Formula	Symmetry	Method	Volume per atom [Å3/atom]
gallium aluminum arsenide Ga₃AlAs₄	Fmm2	PET-OMat-S (machine-learned potential)	23.8
NiCo3Al2	P4/mmm	PET-OMat-S (machine-learned potential)	11.4
Ba₃Bi₂Na₃Sb	P-62m	BEEF-vdW	37.8
InGeTe3	P-31m	HSE06+D3(BJ)	29.7
F₂SiTi₂	P-3m1	r2SCAN+D3(BJ)	12.5
Nb₃Co intermetallic	Pm-3n	MACE-MPA-0 (machine-learned potential)	16.2
potassium yttrium chloride K₃YCl₆	R-3	PBEsol	32.0
PoSe	P4/mmm	HSE06	30.3
Rh₂ZnPdBi₈ intermetallic	I4/mmm	PET-OMat-S (machine-learned potential)	26.7
yttrium indium selenide Y₄In₅Se₃	C2/m	PBEsol	24.1
Fe10CoNi	P-1	MEAM (force field)	11.7
SbScSeTe₂	C2/m	rVV10	30.9